First-principles data

Fm-3m Tl2PtCl6(100) on P2/c ZnWO4(010) by r²SCAN+rVV10 with HSE06 band edges => valence offset (film less substrate) 0.911 eV, conduction offset (film less substrate) -0.876 eV
film of RbHgF$_3$(110) on Si(100), coincidence cell 4 by r²SCAN+rVV10 with HSE06 band edges => valence offset (film less substrate) -1.31 eV, conduction offset (film less substrate) -0.201 eV
film of GeS(100) on Ba$_2$ZnAs$_2$(010) by r²SCAN+rVV10 with HSE06 band edges => valence offset (film less substrate) -0.734 eV, conduction offset (film less substrate) -0.161 eV
film of KMgH$_3$(100) on LiF(100) by r²SCAN+rVV10 with HSE06 band edges => valence offset (film less substrate) 4.56 eV, conduction offset (film less substrate) -3.68 eV
film of BaO(100) on cubic ZnS(110), coincidence cell 2 by r²SCAN+rVV10 with HSE06 band edges => valence offset (film less substrate) 0.752 eV, conduction offset (film less substrate) 0.575 eV
film of Bi$_2$TeO$_6$(010) on ZnAl$_2$Se$_4$(001), coincidence cell 3 by r²SCAN+rVV10 with HSE06 band edges => valence offset (film less substrate) -1.44 eV, conduction offset (film less substrate) -1.70 eV
film of Na$_2$PtO$_2$(001) on SnO$_2$(100), coincidence cell 2 by r²SCAN+rVV10 with HSE06 band edges => valence offset (film less substrate) 1.02 eV, conduction offset (film less substrate) 1.35 eV
film of AgGaS$_2$(110) on Si(110) by r²SCAN+rVV10 with HSE06 band edges => valence offset (film less substrate) -1.15 eV, conduction offset (film less substrate) 0.00613 eV
film of SrMg$_2$N$_2$(0001) on BeSe(111)A, coincidence cell 2 by r²SCAN+rVV10 with HSE06 band edges => valence offset (film less substrate) -0.311 eV, conduction offset (film less substrate) -0.702 eV
Ibam Ba2ZnAs2(110) on R-3m RbLaO2(0001) by r²SCAN+rVV10 with HSE06 band edges => valence offset (film less substrate) 2.61 eV, conduction offset (film less substrate) -1.02 eV
R-3m NaLuS2(10-14) on I-42d CuGaSe2(110), fit 3 by r²SCAN+rVV10 with HSE06 band edges => valence offset (film less substrate) -1.59 eV, conduction offset (film less substrate) 0.290 eV
film of RbCl(110) on CuInSe$_2$(110) by r²SCAN+rVV10 with HSE06 band edges => valence offset (film less substrate) -3.38 eV, conduction offset (film less substrate) 2.17 eV